Simulation summary

Q: What does PW91 give for vanadium at the Hf position (next to 5 S and 1 Se) in a sheet of Hf3S4Se2 (site fraction 1/9) (remark: doubtful: the moment doesn't fit the electron count, so bands are partly filled on this k-mesh)?
A: The total spin magnetic moment of the cell is 1.454 μ_B and the largest local spin magnetic moment μ_spin is 1.334 μ_B.

Q: What does DFT-PBEsol give for Co at the Pt position (CoPt) (4-fold site) in rhombohedral Pt2LiS3 [R-3m, no. 166] (12.5% Co substitution)?
A: The total spin magnetic moment of the cell is 1 μ_B and the largest local spin magnetic moment μ_spin is 0.917 μ_B.

Task: estimate the HSE03 result for Cd at the Ga position (CdGa) in a sheet of Al3Ga2InTe6 (site fraction 1/6).
Answer: total spin magnetic moment of the cell 1 μ_B and largest local spin magnetic moment μ_spin 0.087 μ_B

Task: estimate the DFT-r2SCAN result for Ir substituting for Fe in marcasite-type FeSe2 [Pnnm] (1 in 8) (remark: doubtful: the moment doesn't fit the electron count, so bands are partly filled on this k-mesh).
Answer: total spin magnetic moment of the cell 0.864 μ_B and largest local spin magnetic moment μ_spin 0.225 μ_B

Task: estimate the DFT-PBE result for the neutral Mg vacancy (VMg) in cubic PbSnMg4O8 [F-43m, no. 216] (periodic cell with 28 atoms).
Answer: total spin magnetic moment of the cell 2 μ_B and largest local spin magnetic moment μ_spin 0.359 μ_B

Task: estimate the DFT-r2SCAN result for In at the Zn position (InZn) (next to 1 S and 3 Se) in trigonal Zn2SSe [P3m1, no. 156] (site fraction 1/18) (remark: doubtful: the moment doesn't fit the electron count, so bands are partly filled on this k-mesh).
Answer: total spin magnetic moment of the cell 0.744 μ_B and largest local spin magnetic moment μ_spin 0.196 μ_B

Q: What does DFT-PBEsol give for a neutral Cd vacancy (site 6 of 6) in Cd3SSe2 [Cm] (36-atom cell) (remark: doubtful: the moment doesn't fit the electron count, so bands are partly filled on this k-mesh)?
A: The total spin magnetic moment of the cell is 0.512 μ_B and the largest local spin magnetic moment μ_spin is 0.095 μ_B.

Task: estimate the DFT-PBEsol result for Mn at the Zn position (MnZn) in trigonal ZnCdTe2 [P3m1, no. 156] (site fraction 1/9).
Answer: total spin magnetic moment of the cell 5 μ_B and largest local spin magnetic moment μ_spin 4.112 μ_B